{"compound": "freestanding (100)-oriented tetragonal Hf0.5Zr0.5O2 (P42/nmc) thin film with a thickness of 8 cation layers", "system": "3.6 × 3.6 × 5.2 Å cell setting, Hf/Zr ordered in alternate layers, 3 O removed per 37 Å² of each surface and 2 F added per atom removed", "method": "r2SCAN+rVV10", "remark": "not checked against measurements; it may have no barrier to the lower form; only metastable", "mean bond length of F bound to 1 cation (at the face with the higher vacuum level) [Å]": 1.89, "mean Bader charge of F bound to 1 cation (at the face with the higher vacuum level) [e]": -0.66, "avg. F bond length (F CN = 3, higher-E_vac side) [Å]": 2.29, "mean QTAIM charge of F coordinated by 3 cations at the surface with the higher vacuum level [e]": -0.78, "avg. O bond length (O CN = 3, higher-E_vac side) [Å]": 2.07, "mean QTAIM charge of O coordinated by 3 cations at the surface with the higher vacuum level [e]": -1.27}
{"compound": "unsupported 5-cation-layer (111) slab cleaved from ferroelectric o-ZrO2 (Pca21)", "system": "polar axis along c, 1 HF adsorbed on each surface per 46 Å² cell", "method": "r2SCAN+rVV10", "remark": "not checked against measurements; it may have no barrier to the lower form; only metastable", "mean bond length of F bound to 1 cation (at the polarization's negative face) [Å]": 1.96, "mean Bader charge of F bound to 1 cation (at the polarization's negative face) [e]": -0.73, "mean M–(μ_2-O) bond distance on the face with negative bound charge [Å]": 2.00, "mean Bader charge on O atoms coordinated to 2 cations on the negatively poled surface [e]": -1.26, "mean M–(μ_3-O) bond distance on the face with negative bound charge [Å]": 2.14, "mean Bader charge on O atoms coordinated to 3 cations on the negatively poled surface [e]": -1.32}
{"compound": "a free-standing (111) film of 5 cation layers cut from cubic P-43m HfO2", "system": "with 2 × (O replaced by 2 F) on each face per 44 Å² cell", "method": "r2SCAN+rVV10", "remark": "not checked against measurements; the film left that phase as it relaxed, and what it became depends on the search", "average cation–F bond length for surface F coordinated to 1 cation [Å]": 1.89, "average Bader charge of surface F bonded to 1 cation [e]": -0.67, "⟨M–F⟩ bond length of 2-coordinated surface F atoms [Å]": 2.13, "average Bader charge on surface F atoms bonded to 2 cations [e]": -0.75, "⟨M–O⟩ bond length of 3-coordinated surface O atoms [Å]": 2.09, "average Bader charge on surface O atoms bonded to 3 cations [e]": -1.30}